* WNbSi (Pmmn): optB88-vdW average volume per atom 16.0 Å³ per atom
* NaBeAs (P4/nmm): HLE17 directionally averaged hole effective mass (harmonic mean) 0.361 m_0
* Mg3IrAu2 (P4/mmm): PET-OMAD-S (machine-learned potential) E_form -0.47 eV atom⁻¹
* RuNi3Si2 (P4mm): MACE-MPA-0 (machine-learned potential) average volume per atom 11.8 Å³ per atom
* Co7Ge (Fm-3m): r²SCAN net spin moment 1.49 μB per atom
* MnPt5 (Cmmm), +2% biaxial strain in the (010) plane: HISS density of states N(E) averaged over approximately EF ± 0.2 eV 0.308 states/eV per atom, spin polarization P close to the Fermi level -16.21 %, largest on-site spin moment 4.423 μ_B
* PdGa (Pm-3m): r2SCAN+rVV10 density of states N(E) averaged over approximately EF ± 0.2 eV 0.332 states/eV per atom, average Fermi velocity 9.130 10⁵ m/s
* In2BiSbSe4 (P2/m), -1.6% biaxial strain in the (001) plane: r²SCAN E_strain 2.962 meV per atom, average of the two in-plane principal stresses (tension taken as positive) -1.074 GPa